How well do first-principles methods describe Mn4Nb2O9 (P-3c1)?

Static dielectric constant. Calculations give 18.5 with PBE0, 25.4 with PBEsol, 28.8 with LDA, 25.8 with PBE, 17.7 with HSEsol, 20.3 with B3LYP, 18.8 with r2SCAN, with HSE06's ε∞, 18.6 with HSE06, 18.2 with r2SCAN+rVV10, with HSE06's ε∞, 26.9 with revPBE, 20.6 with PBE+U, 27.1 with BLYP, 27.3 with RPBE and 17.9 with r2SCAN+U, with HSE06's ε∞. Measurements give 16 (at microwave frequency).